DFT results

Compound	Case	Functional	Remark	ΔE_elec(triplet − singlet) [eV]
gaseous MoClBr4⁺	singlet, cation of: tetrabromochloromolybdenum	B2GP-PLYP-D3(BJ)//ωB97X-D3(BJ)	a ground state's spin is unsure	0.73
gaseous HfCl2Br⁻	singlet, anion of: bromodichlorohafnium	ωB97M-V//ωB97X-D3(BJ)	-	0.48
gaseous Zr(OMe)2	name: dimethoxozirconium	r2SCAN-D4//ωB97X-D3(BJ)	a ground state's spin is unsure	-0.05
gaseous Ir(CO)⁻	singlet, anion of: carbonyliridium	ωB97M-V//ωB97X-D3(BJ)	-	0.35
gaseous RuMe3⁻	singlet, anion of: trimethylruthenium	ωB97M-V//ωB97X-D3(BJ)	-	0.37
gaseous Ta(NEt2)2⁺	singlet, rearranged, cation of: bis(diethylamido)tantalum	PBE0-D3(BJ)//ωB97X-D3(BJ)	a ground state's spin is unsure	0.00
gaseous TaCl2(NH2)	name: amidodichlorotantalum	ωB97M-V//ωB97X-D3(BJ)	a ground state's spin is unsure; spin-contaminated	0.07
gaseous Y(iPr-fmd)2⁻	singlet, anion of: bis(N,N'-diisopropylformamidinato)yttrium	ωB97M-V//ωB97X-D3(BJ)	a ground state's spin is unsure; more diffuse functions might bind the anion more; the ion is at best metastable	0.39
gaseous ZrF2Cl⁻	singlet, anion of: chlorodifluorozirconium	PBE0-D3(BJ)//ωB97X-D3(BJ)	-	0.22
gaseous Hf(MeCp)Me	name: methyl(methylcyclopentadienyl)hafnium	r2SCAN-D4//ωB97X-D3(BJ)	-	-0.01
gaseous Mo(NH2)4	name: tetraamidomolybdenum	r2SCAN-D4//ωB97X-D3(BJ)	-	0.14
gaseous MoO(OMe)2	name: dimethoxooxomolybdenum	B2GP-PLYP-D3(BJ)//ωB97X-D3(BJ)	a ground state's spin is unsure	0.15
gaseous ZrEtCl2⁻	singlet, rearranged, anion of: dichloro(ethyl)zirconium	PBE0-D3(BJ)//ωB97X-D3(BJ)	a ground state's spin is unsure	0.00
gaseous MoMeF4⁺	singlet, cation of: tetrafluoro(methyl)molybdenum	PBE0-D3(BJ)//ωB97X-D3(BJ)	a ground state's spin is unsure	0.25
gaseous Ni(dmap)2	name: bis(1-dimethylamino-2-propoxo)nickel	r2SCAN-D4//ωB97X-D3(BJ)	-	0.23
gaseous Pt(OAc)⁻	singlet, rearranged, anion of: (acetato)platinum	B2GP-PLYP-D3(BJ)//ωB97X-D3(BJ)	-	0.57